Simulation summary

1. one germanium atom substituting for silicon in the uppermost plane of the silicon-terminated (112) face of tetragonal WSi$_{2}$: rev-vdW-DF2 (remark: this method missed its lab check on pure metals) substitution energy E$_{sub}$ (Ge on the Si site, elemental solid reference states) -0.23 eV, ΔE$_{seg}$ (this site minus the equivalent site at 4.4 Å depth) -0.88 eV
2. Rh in place of one Si atom 4.5 Å below the Si-terminated CoSi2(111) surface: BEEF-vdW on rescaled rev-vdW-DF2 geometries (remark: the same calculation in rev-vdW-DF2 missed its lab check on pure metals; the thin clean slab is slightly more stable with its upper planes slid) substitution energy E$_{sub}$ (Rh on the Si site, elemental solid reference states) 0.27 eV, ΔE$_{seg}$ (this site minus the equivalent site at 6.1 Å depth) -0.02 eV
3. single carbon solute atom on a substitutional site 4.6 Å below the (110) surface of tantalum, relaxed C position: off-site: RPBE on rescaled rev-vdW-DF2 geometries (remark: the same calculation in rev-vdW-DF2 missed its lab check on pure metals) substitutional defect formation energy (μ_C from gaseous CH$_{4}$ minus 2 H$_{2}$, μ_Ta from bulk solid Ta) 3.18 eV
4. N in place of one Ni atom 4.0 Å below the ferromagnetic Ni(111) surface, N relaxes off the site: BEEF-vdW on rescaled rev-vdW-DF2 geometries (remark: the same calculation in rev-vdW-DF2 missed its lab check on pure metals) E$_{sub}$ (N from NH$_{3}$(g) − 3/2 H$_{2}$(g), Ni to FM bulk Ni) 2.87 eV
5. substitutional I on one Si site 4.1 Å below the Si-terminated NbSi$_{2}$(10$\bar{1}$2) surface: r2SCAN+rVV10 on rescaled rev-vdW-DF2 geometries (remark: the same calculation in rev-vdW-DF2 missed its lab check on pure metals) ΔE for host + HI(g) → host with I replacing one Si + ½ H$_{2}$(g) + Si(s) 3.28 eV
6. one Ag atom replacing one Si atom 4.4 Å under the Si-terminated (111) face of TiSi$_{2}$ in the C54 structure, crystal axes a, b, c in order of increasing length: RPBE on rescaled rev-vdW-DF2 geometries (remark: the same calculation in rev-vdW-DF2 missed its lab check on pure metals; the clean surface is partly reconstructed) substitution energy E$_{sub}$ (Ag on the Si site, elemental solid reference states) 1.94 eV
7. I substituting for one Si atom in the outermost atomic layer of Si-terminated PtSi(011), indexed with b < a < c, I off-site after relaxation: rev-vdW-DF2 (remark: this method missed its lab check on pure metals; metastable, as the impurity lies lower away from the site) ΔE for host + HI(g) → host with I replacing one Si + ½ H$_{2}$(g) + Si(s) -0.84 eV, ΔE$_{seg}$ (this site minus the equivalent site at 5.1 Å depth) -4.35 eV
8. As substituting for one Si atom in the outermost atomic layer of Si-terminated NiSi$_{2}$(111): rev-vdW-DF2 (remark: this method missed its lab check on pure metals) ΔE$_{sub}$ (As from AsH$_{3}$(g) − 3/2 H$_{2}$(g), Si to Si(s)) -1.07 eV, ΔE$_{seg}$ (this site minus the equivalent site at 4.6 Å depth) -1.06 eV
9. substitutional N at the Si site 3.4 Å below the Si/Ti-terminated TiSi(210) surface, axes b < c < a, N relaxes off the site: RPBE on rescaled rev-vdW-DF2 geometries (remark: the same calculation in rev-vdW-DF2 missed its lab check on pure metals) ΔE$_{sub}$ (N from NH$_{3}$(g) − 3/2 H$_{2}$(g), Si to Si(s)) 1.49 eV, ΔE$_{seg}$ (this site minus the equivalent site at 5.0 Å depth) -0.33 eV
10. single nitrogen solute atom on a substitutional site 4.2 Å below the (0001) surface of ruthenium, relaxed N position: off-site: BEEF-vdW on rescaled rev-vdW-DF2 geometries (remark: the same calculation in rev-vdW-DF2 missed its lab check on pure metals) ΔE$_{sub}$ (N from NH$_{3}$(g) − 3/2 H$_{2}$(g), Ru to Ru(s)) 4.20 eV
11. I in place of one Al atom 4.9 Å below the Al/Sc-terminated Al3Sc(111) surface: r2SCAN+rVV10 on rescaled rev-vdW-DF2 geometries (remark: the same calculation in rev-vdW-DF2 missed its lab check on pure metals) ΔE for host + HI(g) → host with I replacing one Al + ½ H$_{2}$(g) + Al(s) 2.30 eV
12. stepped Rh(211) with one Rh atom at a depth of 2.2 Å replaced by Al: BEEF-vdW on rescaled rev-vdW-DF2 geometries (remark: the same calculation in rev-vdW-DF2 missed its lab check on pure metals) substitution energy E$_{sub}$ (Al on the Rh site, elemental solid reference states) -2.15 eV, ΔE$_{seg}$ (this site minus the equivalent site at 4.5 Å depth) -0.44 eV